Ge dangling bond (backed by two Si and one Ge) with Sb in place of the Ge near the interface of SiO2 on relaxed Si0.5Ge0.5(001), in the Si$_{0.5}$Ge$_{0.5}$, 0.9 Å away from interface 1 by HSE06 (remark: one site in one model; this method missed its lab check) → isotropic 121Sb hyperfine parameter at the most spin-polarized atom in charge state +1 -273.4 MHz